1. TaRh2Cu (Pmmm): r2SCAN density 13.09 g/cm3, average distance from each atom to its closest neighbor 2.648 angstrom, unit-cell parameter a 3.154 angstrom, length of lattice vector b 3.206 angstrom, lattice constant c 5.650 angstrom, ⟨dNN⟩ (Rh site, 12-fold coordination) 2.767 angstrom
2. PdGa2 (I4/mcm): PBEsol density 8.449 g/cm3, average distance from each atom to its closest neighbor 2.630 angstrom, unit-cell parameter a 5.987 angstrom, lattice constant c 5.393 angstrom, ⟨dNN⟩ (Ga site, 15-fold coordination) 3.023 angstrom
3. In3Al2AsN2P2 (Cm): r2SCAN density 4.864 g/cm3, average distance from each atom to its closest neighbor 2.162 angstrom, unit-cell parameter a 19.80 angstrom, length of lattice vector b 3.749 angstrom, lattice constant c 5.350 angstrom, β angle of the conventional unit cell 104.4 degrees
4. Y2MoO6 (I-42m): HSE06 density 4.823 g/cm3, average distance from each atom to its closest neighbor 1.983 angstrom, unit-cell parameter a 4.075 angstrom, lattice constant c 15.33 angstrom, ⟨dNN⟩ (Y site, 6-fold coordination) 2.283 angstrom